DFT results

| Compound | Symmetry | Method | Remark | Formation energy referenced to the Immm phases of RbO and LiO [meV per atom] |
|---|---|---|---|---|
| Li5RbO6 | #44 | vdW-DF2 | doubtful: the cell and its end members may not have kept one structure | 91.68 |